r2SCAN+rVV10 predicts that the reaction O-Mo(NMe2)3* → O-MoH(NMe2)2* + MeN=CH2 (β-hydride elimination; following O-H* + Mo(NMe2)4 → O-Mo(NMe2)3* + HNMe2; the grafted Mo is bonded to one O of the surface) on α-cristobalite SiO2(101) terminated by 4.9 non-geminal single silanol groups per nm² (lateral cell area of 1.63 nm²) has a zero-point energy difference between transition state and initial state of -0.11 eV.
r2SCAN+rVV10 gives the reaction Si-H* + InMe3 → Si-InMe2* + CH4 (ligand exchange on a hydrogen-ended surface) on H/Si(111) at a coverage of one H on each first-layer Si (lateral cell size 1.15 nm²) a change in zero-point energy from the adsorbed initial state to the transition state of -0.01 eV, a ZPE(TS) − ZPE(separated reactants) of 0.00 eV, a change in zero-point energy upon adsorption, before any reaction of 0.01 eV and a zero-point energy correction to the reaction energy (separated reactants to separated products) of 0.08 eV.